First-principles data

Crystal; System; Method; Remark; Result
Ge dangling bond back-bonded to three Si atoms near the SiO2/relaxed Si0.75Ge0.25(001) interface; 0.5 Å into the Si0.75Ge0.25 from interface 2, total charge +1, reaction: Ge-H + H in a bond of the channel → bare Ge + H2; HISS; "one path at one site in one model; the reactants have a lower arrangement; the same calculation in HSE06 missed its lab check"; ΔE of the initial state vs. lone neutral DB, free H2 and one hole at E_VBM(Si0.75Ge0.25) -0.14 eV
silicon dangling bond back-bonded to one silicon and two germanium atoms near the interface of HfO2/SiO2 on Si0.75Ge0.25(001) biaxially strained to match silicon; 0.6 Å into the Si0.75Ge0.25 from interface 4, the lower (001) face of Si0.75Ge0.25 against SiO2, total charge +1, reaction: Si-H + H in a bond of the channel → bare Si + H2; HSE06; "one path at one site in one model; an end point may not be fully relaxed; this method missed its lab check"; "ΔE of the initial state vs. lone neutral DB, free H2 and one hole at E_VBM(Si0.75Ge0.25) -0.04 eV; E_TS relative to isolated DB⁰ + H2(g) + h⁺ at the Si0.75Ge0.25 VBM 0.74 eV"